First-principles data

Q: What does r²SCAN+D3(BJ) give for a sheet of Sb4S3SeTe2 (remark: doubtful)?
A: The ionization potential (IP) is 5.27 eV.

Q: What does DFT-PBEsol give for a (110) slab of B1 BaTe (4.9 Å thick film)?
A: The surface energy σ is 0.47 J/m².

Task: estimate the DFT (LDA) result for Tl2BiAsCl8 (Immm).
Answer: hole conductivity effective mass (directional harmonic mean) 0.491 m₀

Q: What does DFT-PBE give for the neutral Zn vacancy in Mg2ZnO3 (Immm) (relative to the pure elements, supercell of 30 atoms)?
A: The energy of formation is 4.54 eV.

Task: estimate the vdW-DF-cx result for a two-dimensional structure of SnGeSe2 (P2_1/m) (2L).
Answer: ionization potential (IP) 4.87 eV

Q: What does HSE06@PBE give for HgAlInS2Se2 (C2)?
A: The calculated largest energy gap near the Fermi level is 2.152 eV and the calculated ε(lowest unoccupied) − ε(highest occupied) is 2.152 eV.

Q: What does r²SCAN+D3(BJ) give for the neutral Si vacancy in TiTaSi2 (P-6m2) (relative to the pure elements, supercell of 36 atoms) (remark: doubtful: it includes the strain energy of another functional's geometry)?
A: The energy of formation is 1.73 eV.

Task: estimate the DFT (LDA) result for a two-dimensional structure of 1T-HfS2 (P-3m1) (1-layer).
Answer: m_e* 0.40 m₀

Task: estimate the PBE+D3(BJ) result for a two-dimensional structure of MoSSe (Imm2) (1-layer).
Answer: ionization potential (IP) 5.53 eV

Q: What does DFT-PBEsol give for a (010) slab of Al2GaP2As (Imm2) (11.7 Å thick film)?
A: The ionization potential (IP) is 5.31 eV.

Q: What does TPSS give for the neutral Ta vacancy in TaNbN (P31m) (relative to the pure elements, supercell of 27 atoms) (remark: doubtful: it includes the strain energy of another functional's geometry)?
A: The energy of formation is 3.19 eV.

Task: estimate the HSEsol result for a B substitutional on C (4-fold site) in SnSi2C3 (Imm2) (1 of 15 replaced) (remark: doubtful).
Answer: calculated largest energy gap near the Fermi level 0.494 eV

Task: estimate the DFT-PBEsol result for Pd3PtSe4S4 (P-1).
Answer: enthalpy of mixing ΔH_mix from the P21/c end members PdSeS and PtSeS 2.071 meV/atom

Q: What does DFT-r2SCAN give for Ga3Sb2P (Cm)?
A: The calculated bandgap is 0.51 eV.

Task: estimate the PBE+D4 result for a two-dimensional structure of HAlO2.
Answer: mean 2D Young's modulus 178.4 N/m

Task: estimate the DFT-r2SCAN result for a (001) slab of C49 HfGe2 (5.6 Å thick film).
Answer: N(E) within ~0.2 eV of E_F 0.442 states/eV per atom

Task: estimate the DFT-r2SCAN result for a (001) film of SrTe (about 13 Å thick, with Ca for the outermost Sr).
Answer: ionization potential (IP) 5.12 eV

Q: What does DFT-r2SCAN give for NbRu2Al (Fm-3m)?
A: The N(E) within ~0.4 eV of E_F is 0.070 states/eV per atom.

Task: estimate the LDA (VWN) result for a (001) thin film of TiSi (~10 Å thick).
Answer: N(E) within ~0.2 eV of E_F 0.831 states/eV per atom

Q: What does DFT-PBEsol give for the (100) surface of In4GaTe5 (C2/m) (12.4 Å film)?
A: The calculated bandgap is 0.00 eV.

Task: estimate the DFT-PBE result for a (110) thin film of InN (approximately 8 Å thick, with Al on the outermost In sites).
Answer: WF 5.02 eV

Q: What does DFT-r2SCAN give for Mg2Cd2ZnS3Se2 (P1)?
A: The V/N is 24.3 Å^3/atom.

Task: estimate the DFT-PBE result for a (001) film of KO4Cl (about 7 Å thick).
Answer: calculated direct gap E_g,dir 5.506 eV

Task: estimate the DFT-PBE result for a neutral N interstitial in hcp Al (P63/mmc) (36-atom cell, from the pure elements) (remark: doubtful: it includes the strain energy of another functional's geometry).
Answer: energy of formation -1.06 eV

Q: What does DFT (LDA) give for a neutral native Se interstitial in NaBiSe2 (R3m) (relative to the pure elements, supercell of 32 atoms) (remark: doubtful: it includes the strain energy of another functional's geometry)?
A: The energy of formation is 1.55 eV.

Task: estimate the DFT-r2SCAN result for substitutional Hf in Sc (Fm-3m) (1 of 27 replaced).
Answer: energy of substitution 0.09 eV

Q: What does DFT-PBE give for a (010) slab of Al2B2N3P (Cm) (4.0 Å thick film)?
A: The surface energy σ is 1.23 J/m².

Task: estimate the optB86b-vdW result for ThAu2Al2 (P4/nmm).
Answer: N(E) within ~0.4 eV of E_F 0.427 states/eV per atom

Task: estimate the PBE+D3(BJ) result for a (010) slab of Al2InGa2P3As2 (Cm) (8.0 Å thick film).
Answer: ionization potential (IP) 5.24 eV

Q: What does DFT-PBE give for the (11-20) surface of B2AsSb (R3m) (5.3 Å film) (remark: doubtful: it includes the strain energy of another functional's geometry)?
A: The surface energy σ is 1.22 J/m².

Task: estimate the DFT (LDA) result for the neutral W vacancy in WMoSSe3 (P3m1) (24-site supercell).
Answer: calculated ε(lowest unoccupied) − ε(highest occupied) 0.000 eV

Task: estimate the DFT (LDA) result for a two-dimensional structure of MoSeTe (Pnma) (1-layer).
Answer: calculated direct gap E_g,dir 1.237 eV